{"compound": "zinc-blende AlAs", "space_group": "F-43m", "method": "PBE+D3(BJ)", "hole eff. mass (directional harmonic avg.) [m₀]": 0.237}